Simulation summary

[HSE06 on r2SCAN geometries] a-InGaZnO4 (cooling rate 3 K/ps), Ga atom (bonded to 4 O at 1.85 to 1.89 Å) (the lower in coupling of 2 such), defect-free, quenched sample 5 (remark: such values missed their lab check; a learned potential made the glass): ⁷¹Ga quadrupole coupling C_Q (eQV_zz/h) = -10.5 MHz